Computed values

compound	symmetry	case	theory	remark	result	observed
Y2MnBBi	P2/c	-	r2SCAN+rVV10	the magnetic order is undecided	net magnetic moment 0.24 μB/atom	-
gold(I) bromide (AuBr)	Cmcm	no spin	r2SCAN+rVV10	-	formation energy -0.03 eV/atom	AuBr (phase not stated): formation enthalpy = -3.34 kcal/mol (298.15 K)
SnCuCaS2	P4/nmm	-	DFT-r2SCAN	-	density 4.45 g/cm³; cohesive energy 4.00 eV/atom; states at Fermi level 0.212 per eV per atom	-
BiTiZr2	I4/mcm	-	DFT-r2SCAN	-	calculated band gap 0.00 eV	-
BeIn2O4	I4/mmm	no spin	DFT-r2SCAN	-	shear modulus 78.2 GPa; Young's modulus 208 GPa	-
orthorhombic VCaO3	-	-	r2SCAN+U	-	density 4.28 g/cm³; energy above competing phases -2 meV/atom	density = 4.291 g/cm³ (perovskite type, X-ray cell volume)
Ir2O3F	P2/m	-	DFT-r2SCAN	-	volume 12.2 Å³/atom	-
AlFe4GeO8	P21	-	DFT-r2SCAN	-	largest atomic moment 3.61 μB; lead of parallel spins over the best other order 18 meV per magnetic atom	-